First-principles data

According to r²SCAN, an O atom (bonded to 2 In, 1 Ga and 1 Zn; to 2 In and 1 Zn without the defect; 3.03 Å from the defect) at interstitial H (charge -1; as a hydroxyl; nearest metals Zn at 2.4 Å, In at 2.7 Å, Ga at 3.0 Å, Zn at 3.4 Å and Zn at 4.0 Å) in low-density amorphous structure of InGaZnO4 at 4.75 grams per cubic centimetre (remark: not checked against measurements; a learned potential made the glass; metals trap two of the electrons, and in HSE06 such forms are almost never as stable as charge +1; includes a lasting rearrangement of the glass; without the cell's charged background, about 0.2 eV higher per unit of positive charge; with the core hole its sign may differ) has an initial-state O 1s core-level binding energy shift relative to the O average in the defect-free film of -0.41 eV and an initial-state O 1s core-level binding energy shift relative to the same atom in the defect-free structure of -0.44 eV.